With optB88-vdW//rev-vdW-DF2, we obtain for *Si2H6 → *SiH3SiH2 + *H on Ru(0001) predosed with silicon to 11.8 atoms nm⁻² (1.02 nm² cell) (remark: the same calculation in rev-vdW-DF2 missed its lab check on clean surfaces' barriers; the layer has a lower arrangement that the search missed) a transition-state energy relative to the adsorbed reactant of 0.26 eV and a transition-state energy relative to the gas-phase reactant of -0.19 eV.

Calculations on N(CH3)2* → CH3NCH2* + H* on Mo(110) with RPBE//rev-vdW-DF2 yield a transition-state energy relative to the adsorbed reactant of 0.76 eV.